DFT results

| formula | system | theory | calculated band gap [eV] | experiment |
|---|---|---|---|---|
| zinc-blende boron nitride | ε_[111] = +1.2%, uniaxial | HSE06 hybrid DFT | 5.76 | unstrained BN (zincblende, F-43m): band gap 6.4 eV (300 K) |